Computed values

- aqueous-phase reaction of HF with Si(SiH₃)₂F-SiH₃ (Si cluster model) that breaks the Si-Si bond, with 3 extra explicit water molecules and 1 M etchant, via an associative route: ωB97M-V/SMD//B3LYP-D4 (remark: this method missed its lab check) relative Gibbs energy of the pre-reactive complex (25 °C, separated reactants as zero) 26.2 kJ mol⁻¹, G_rel of the intermediate (adduct, 25 °C, separated reactants as reference) 36.9 kJ mol⁻¹, ΔG of the product complex vs. separated reactants (25 °C) -76.9 kJ mol⁻¹
- the reaction cyclo[CCHCHCHCH]* → cyclo[CCCHCHCH]* + H* on Al-terminated Al3Ti(110): RPBE//rev-vdW-DF2 Ea from the adsorbed reactant 1.23 eV
- interstitial H in amorphous In-Zn oxide (In:Zn = 1:3), 153-atom sample no. 5, Fermi level at the conduction band minimum, against ½H2: HISS (remark: a learned potential made the glass; the activation energy is too high, to judge by measurements) E_f + Em (lowest formation energy, long-range migration barrier), q = +1 0.50 eV
- clean W(110) vs. a-Si₃N₄ bearing 4.3 NH₂/nm² and 4.3 NH/nm², initial uptake of dicarbonyl(methylcyclopentadienyl)(nitrosyl)molybdenum after the inhibitor aniline (100 Pa; a full layer wherever it stays), precursor supplied at 10 Pa: transition-state theory on rev-vdW-DF2//r2SCAN+rVV10 (no better than guessing on published processes) (remark: this method missed its lab check on sticking probabilities; first steps on ideal surfaces, not a film's selectivity; one patch of a glass that a learned potential made; the slab has a lower form; this approach missed its lab check on selectivity; uptake on W(110) may be too high) log10(R_W(110)/R_Si₃N₄) for uptake at 150 °C 12.9, log10(R_W(110)/R_Si₃N₄) for uptake at 250 °C 11.5, log10(R_W(110)/R_Si₃N₄) for uptake at 350 °C 10.5
- P–Pd pair (neutral atoms, isolated), lowest-energy electronic solution found: scalar-relativistic r2SCAN E_HOMO at R = 2 Å -5.13 eV
- the (33-62) twin boundary in WC-type TaN: r2SCAN meta-GGA (remark: not checked against measurements) work of separation relative to the crystal's relaxed free surfaces 3.99 J m⁻², work of separation of the perfect crystal along the grain boundary planes 6.87 J m⁻²
- amorphous Si3N4 with 4.3 NH2 and 4.3 NH per nm², carrying the product of Ru(tmm)(CO)3 → Ru(tmm)(CO)2* + CO, reaction Ru(tmm)(CO)2* + H2 → Ru(tmm)(CO)(H2)* + CO, 1.16 nm² supercell: optB88-vdW//r2SCAN+rVV10 (remark: not checked against measurements; its edge-sharing tetrahedra may be unusually reactive; one patch of a glass that a learned potential made; the slab has a lower form) adsorbed-product state energy with respect to the isolated reactants 1.20 eV, overall reaction energy, separated reactants to separated products 1.45 eV, byproduct desorption energy, E_des 0.25 eV
- transition state in the aqueous oxidation of the Ge-H bond of Ge(SiH3)3-H (a cluster model of SiGe) by H2O2, 3 further explicit waters, etchant at 1 mol/L, one-step oxidation; at this point: Ge-O forms, H-O forms, Ge-H breaks, O-O breaks and 4 H transfers: B3LYP-D4/C-PCM Ge(central)–H(leaving) bond length 1.676 Å, modulus of the imaginary frequency ωi 846 1/cm, interatomic distance r(Ge-O) for the developing bond 2.949 Å, attack angle relative to the bond to the leaving group 8 deg
- α-quartz SiO₂(0001) surface with a geminal silanol density of 9.7 nm⁻², ordered monolayer of the aminosilane C14H16F17NSi (O-H* + R-SiMe2(NMe2) → O-SiMe2R* + HNMe2, R = 1H,1H,2H,2H-perfluorodecyl), grafting density 2.44 molecules/nm², 2 per simulation cell: optB88-vdW on rev-vdW-DF2 geometries (remark: not checked against measurements) average reaction energy per adsorbate (uncoated surface and gas as reference, negative = favourable) -1.61 eV
- aqueous H4SiO4, singlet, protonated at O ×4; ligand, in any protonation state: silicate: ωB97M-V/SMD//B3LYP-D4 with no outer waters HOMO energy level (E_HOMO) -11.719 eV, ε_LUMO (orbital may be diffuse) 0.585 eV, continuum solvation energy -61.8 kJ mol⁻¹, dipole moment μ 0.04 D
- clean Cu(111), reaction H2 → H* + H* (dissociative adsorption), 0.88 nm² surface cell: r2SCAN+rVV10 zero-point correction to Ea from the adsorbed state -0.02 eV, ΔZPE of the transition state relative to the separated reactants 0.00 eV, zero-point energy correction to the adsorption energy before reaction 0.02 eV, zero-point energy correction to the reaction energy from the separated reactants to the product 0.05 eV
- amorphous InGaZnO₄ generated with a cooling rate of 270 K/ps, O atom (bonded to 1 In, 1 Ga and 2 Zn at 1.86 to 2.26 Å), quenched sample no. 8, free of defects: r2SCAN with semicore states (remark: such values missed their lab check; a learned potential made the glass) C_Q (e²qQ/h) of ¹⁷O 1.83 MHz
- polar o-ZrO₂ with 6.25% of the cations replaced by Sc and 1.56% of the O sites left vacant as compensation, in-plane lattice fixed to the polar phase's (111) plane at 0% biaxial strain, most stable orientation of this phase, one Zr₃₀Sc₂O₆₃ special quasirandom structure: DFT-LDA (remark: not checked against measurements) shortest lattice parameter of the pseudocubic cell 5.017 Å, median of the three pseudocubic lattice parameters 5.043 Å, length of the longest pseudocubic cell edge 5.199 Å
- gaseous SiHF2Cl, name: chlorodifluorosilane: r2SCAN-D4//ωB97X-D3(BJ) first adiabatic ionization energy 12.12 eV
- the aqueous conversion of [Mg(OH)(H2O)5]⁺ (octahedral, singlet) to [Mg(OH)(H2O)4]⁺ (trigonal bipyramidal, singlet), balanced by liquid water: PBE0-D3(BJ)/SMD//B3LYP-D4 with no outer waters (remark: not checked against measurements) standard Gibbs energy change (ΔG°, 25 °C) 7.1 kJ mol⁻¹
- cubic GaP, interstitial H, most stable geometry for each charge state: r2SCAN meta-GGA (remark: not checked against measurements) transition level (−/+) above Ev 1.02 eV, pressure derivative of the (+1/-1) level position above the valence-band maximum -29 meV/GPa, pressure coefficient of the (+1/-1) transition level relative to the conduction band, as depth below the CBM 10 meV/GPa
- amorphous oxide with a metal composition of In:Ga:Zn = 1:4:1, O atom (bonded to 4 Ga; 3.18 Å from the defect) at an O vacancy holding one H (charge +1; as H on metal; the missing O was bonded to 3 Ga; nearest metals Ga at 1.8 Å, Ga at 2.0 Å, Ga at 2.2 Å, Ga at 3.1 Å and Zn at 3.1 Å): LAK on r2SCAN geometries (remark: such values missed their lab check; a learned potential made the glass) C_Q (e²qQ/h) of ¹⁷O -2.97 MHz
- the gas-phase protolysis Ga(C2H5)3 + HCOOH → Ga(C2H5)2(HCOO) + C2H6: transition-state theory with Eckart tunneling on r2SCAN-D4//ωB97X-D3(BJ) (remark: the same calculation in ωB97M-V missed its lab check on rates; overstated, as the saddle lies below the reactants) log₁₀ of the second-order rate constant (cm³ molecule⁻¹ s⁻¹) in the infinite-pressure limit at 100 °C -9.5, log₁₀ of the second-order rate constant (cm³ molecule⁻¹ s⁻¹) in the infinite-pressure limit at 200 °C -10.1, log₁₀ of the second-order rate constant (cm³ molecule⁻¹ s⁻¹) in the infinite-pressure limit at 300 °C -10.8, log₁₀ of the second-order rate constant (cm³ molecule⁻¹ s⁻¹) in the infinite-pressure limit at 400 °C -11.4
- a bilayer of α-In2Se3 (fourfold side up) on α-In2Se3 (fourfold side down) sliding from AbBcA BaCcB to AbBcA CbAaC stacking, sites lettered from the bottom, anions in capitals: rev-vdW-DF2 (remark: the same calculation in r2SCAN+rVV10 missed its lab check; a layer's own planes slip at some shifts, so it may keep its form only by symmetry; sensitive to the choice of valence shells) FK-model width of a shear domain boundary 3.22 nm
- cubic Si (#227), cleavage through a sheet of interstitial H in the (111) plane, hydrogen sheet concentration 3.9/nm², equivalent to 1 in every 2 primitive planar cells, neutral supercell, split at an interlayer distance of 2.36 Å: r2SCAN meta-GGA (remark: not checked against measurements; may depend on the slab's thickness; less certain, as the guest may lift the face's reconstruction) change in relaxed cleavage energy per hydrogen atom (energy of segregation from the crystal to the cleaved surface, negative means embrittlement) -2.66 eV, relative shift of the relaxed separation work from the pure-crystal value -54.9 %, relaxed work of separation W_sep (both surfaces combined) 1.364 J m⁻²
- hexagonal ZrIrSn (#189), r2SCAN-relaxed structure: GGA-PBEsol ballistic conductance per unit area across the (0001) plane 0.359 ×10¹⁵ S/m², ballistic conductance per unit area across the (10-10) plane 0.0446 ×10¹⁵ S/m², ballistic conductance per unit area across the (11-20) plane 0.0453 ×10¹⁵ S/m², ballistic conductance per unit area across the (10-11) plane 0.310 ×10¹⁵ S/m²
- all-amorphous Al₂O₃-on-InGaZn₄O₇ stack, O vacancy (charge +2; 5.1 Å into the amorphous Al2O3 from the interface; nearest its centre are Al at 1.8 Å, O at 1.9 Å and O at 2.1 Å) in a stack: PBEsol on HSE06 geometries (remark: atoms' shifts narrowly missed their lab check; one small model of the interface; includes a wider rearrangement of the stack) initial-state contribution to the defect-induced Al 2p binding-energy shift of an atom 1.8 Å from the defect's center 0.98 eV, initial-state contribution to the defect-induced O 1s binding-energy shift of an atom 1.9 Å from the defect's center 1.91 eV, initial-state contribution to the defect-induced O 1s binding-energy shift of an atom 2.1 Å from the defect's center 0.83 eV, initial-state contribution to the defect-induced Al 2p binding-energy shift of an atom 2.1 Å from the defect's center 0.91 eV, initial-state contribution to the defect-induced O 1s binding-energy shift of an atom 2.3 Å from the defect's center 1.21 eV, initial-state contribution to the defect-induced Al 2p binding-energy shift of an atom 2.6 Å from the defect's center 0.83 eV
- gas-phase dissociation SiF2(NEtMe) → SiF(NEtMe) + F: r2SCAN-D4//ωB97X-D3(BJ) (remark: not checked against measurements) bond dissociation energy D_0 4.72 eV
- wurtzite-structure Al₀.₈₃Sc₀.₁₇N with 2.08% of its cation sites occupied by In, zero stress, single Al₃₉Sc₈InN₄₈ SQS, homogeneous polarization switching via the nonpolar h-BN-like phase: r2SCAN meta-GGA (remark: the same calculation in r2SCAN+rVV10 missed its lab check; real films switch at far lower fields) intrinsic coercive field from the maximum slope of the switching path, forward 23.1 MV/cm, Ec,int from the path's maximum slope, backward direction 23.2 MV/cm